DFT results

r2SCAN+rVV10 with HSE06 band edges run on cubic YSb(100)/cubic SrS(100) stack (remark: this method failed a lab check: a barrier's change between two metals on one substrate) finished: electron barrier = 0.601 eV, hole barrier = 2.82 eV
r2SCAN run on ScZr5Al2 (space group P4/mmm) finished: density = 5.49 g/cm³, energy above competing phases = 14 meV/atom, cohesive energy = 5.24 eV/atom, states at Fermi level = 0.89 per eV per atom
r2SCAN+rVV10 with HSE06 band edges run on Zn(0001) on CaWO4(001) finished: electron barrier = 1.06 eV
r2SCAN+rVV10 with HSE06 band edges run on cubic NaF(100)/cubic RbCaF3(100) finished: valence offset (film less substrate) = 0.341 eV, conduction offset (film less substrate) = 0.460 eV
r2SCAN run on NiMg2O4 (space group P4122) finished: net moment = 0.00 μB/atom
r2SCAN+rVV10 with HSE06 band edges run on hexagonal Ni3N(0001)/tetragonal SnO2(100) stack, lattice match 2 (remark: this method failed a lab check: a barrier's change between two metals on one substrate) finished: electron barrier = -0.233 eV, hole barrier = 3.09 eV
HSE06 + spin-orbit coupling run on InGaAs (93.75% In)–InAsP (37.5% P) heterointerface, (001) orientation, at the in-plane lattice constant of In0.875Al0.125As finished: electron barrier from the first layer into the second = 0.177 eV, hole barrier from the first layer into the second = 0.142 eV, calculated first layer's gap = 0.322 eV, calculated second layer's gap = 0.641 eV
r2SCAN+rVV10 run on Re(0001) on bixbyite-type In2O3(110) finished: spacing = 1.58 Å
r2SCAN+rVV10 run on tetragonal MgF2(110) grown on cubic C(110), lattice match 3 finished: shortest distance across = 2.68 Å
r2SCAN+rVV10 run on R-3m Sr3V2O8(0001) on I-42d SiO2(101) finished: shortest distance across = 1.62 Å
r2SCAN+rVV10 with HSE06 band edges run on cubic GaP(110)/orthorhombic Y3TaO7(100) finished: valence offset (film less substrate) = 2.11 eV, conduction offset (film less substrate) = -0.748 eV
r2SCAN+rVV10 run on monoclinic SrSiO3(10-1) grown on orthorhombic Y3TaO7(110) finished: work of separation = 1.20 J/m², shortest distance across = 1.70 Å, interface dipole = 0.0217 eV